{"formula": "C12H8CdN8S2", "sg": "#2", "case": "neutral vacant C site (Va(C)), Wyckoff position 2i (0.46, 0.51, 0.35), C-rich limit", "xc": "r2SCAN+rVV10", "total moment difference (final − initial) [μB]": 0.0}